Calculated properties

Task: estimate the mBEEF result for a neutral vacancy on the Zn sublattice in Zn3Zr (P63/mmc, hexagonal) (24-atom cell).
Answer: density of states within about 0.4 eV of the Fermi level 0.431 states/eV per atom

Task: estimate the optPBE-vdW result for substitutional Br on the S site in Mn2GeS4 (I41/amd, tetragonal) (1 in 16).
Answer: density of states within about 0.4 eV of the Fermi level 0.631 states/eV per atom, spin polarisation near the Fermi level -14.17 %, net spin moment of the cell 27.87 μB and largest spin moment on one atom 3.531 μB

Q: What does DFT-LDA give for a neutral vacancy on the Ba sublattice in AuAgBa2As2 (P-6m2, hexagonal) (24-atom cell)?
A: The density of states within about 0.4 eV of the Fermi level is 0.420 states/eV per atom.

Q: What does HSE06 hybrid DFT give for substitutional N on the C site in ordered Ta2Ga0.5Al0.5C (P-6m2, hexagonal) (1 in 8)?
A: The density of states within about 0.4 eV of the Fermi level is 0.288 states/eV per atom.

Task: estimate the HSE12 result for Mo6W5Ta (Immm, orthorhombic).
Answer: density of states within about 0.4 eV of the Fermi level 0.336 states/eV per atom

Task: estimate the r2SCAN+D3(BJ)+SOC result for Zn substituting for Ag in YAg2Al (Fm-3m) (1 in 32) (remark: doubtful: the k-mesh, or the interpolation on it, may be too coarse).
Answer: density of states within about 0.4 eV of the Fermi level 0.411 states/eV per atom

Q: What does HSE06 hybrid DFT give for substitutional As on the S site (next to 3 Re) in Re3TaS4Te4 (R3m, rhombohedral) (1 in 16)?
A: The density of states within about 0.4 eV of the Fermi level is 0.282 states/eV per atom.

Q: What does LAK give for Pt3V (Pm-3m, cubic)?
A: The density of states within about 0.4 eV of the Fermi level is 0.791 states/eV per atom, the spin polarisation near the Fermi level is 49.57 % and the largest spin moment on one atom is 1.684 μB.
In experiments on Pt3V (phase not stated), the ordered moment is 1 μB (for V, 1.7 K, atomically ordered).

Q: What does HISS give for a neutral vacancy on the Ir sublattice in AlNiIrY2 (Imm2, orthorhombic) (30-atom cell)?
A: The density of states within about 0.4 eV of the Fermi level is 0.522 states/eV per atom.

Q: What does r2SCAN+D4 give for Al3Ga2O8 (C2/m, monoclinic)?
A: The density of states within about 0.4 eV of the Fermi level is 0.384 states/eV per atom.

Task: estimate the SCAN+rVV10 result for a neutral vacancy on the Ta sublattice in TaTiHf2N (P4/mmm, tetragonal) (40-atom cell).
Answer: density of states within about 0.4 eV of the Fermi level 0.710 states/eV per atom

Task: estimate the HSEsol+SOC result for As substituting for Ga in V2GaC (P63/mmc) (1 in 8).
Answer: density of states within about 0.4 eV of the Fermi level 0.404 states/eV per atom

Task: estimate the AM05 result for C15 V2Ta.
Answer: density of states within about 0.4 eV of the Fermi level 1.387 states/eV per atom

Q: What does WC give for substitutional Eu on the Ca site in CuAuLaCa (F-43m, cubic) (1 in 8)?
A: The density of states within about 0.4 eV of the Fermi level is 0.784 states/eV per atom, the spin polarisation near the Fermi level is 14.93 %, the net spin moment of the cell is 7.02 μB and the largest spin moment on one atom is 6.715 μB.

Task: estimate the MS0 result for substitutional Sb on the Se site (site 4 of 5) in Pt3HfSe5Te3 (P3m1, trigonal) (1 in 15).
Answer: density of states within about 0.4 eV of the Fermi level 0.271 states/eV per atom

Q: What does TM give for a neutral vacancy on the Co sublattice in Co4NbZr (F-43m, cubic) (24-atom cell) (remark: doubtful)?
A: The density of states within about 0.4 eV of the Fermi level is 1.374 states/eV per atom, the spin polarisation near the Fermi level is -13.93 %, the net spin moment of the cell is 5.081 μB and the largest spin moment on one atom is 1.072 μB.